DFT results

With r2SCAN, we obtain for half-Heusler MgCuSb (No. 216) (temperature: 800, phases: crystal) a V_cryst (AIMD, 800 K) of 20.64 Å³/atom.
With r2SCAN, we obtain for CsPt₅SnTe₂ (No. 65) (temperature: 800, phases: crystal) a V_cryst (AIMD, 800 K) of 24.65 Å³/atom.